Computed values

- K2NiF4-type MnK<sub>2</sub>F<sub>4</sub>: HSE06 magnetic moment 0.00 μ_B/atom
- MgO (Pm-3n): rigid-ion Morse (force field) E − E<sub>rocksalt</sub> 260.7 meV per atom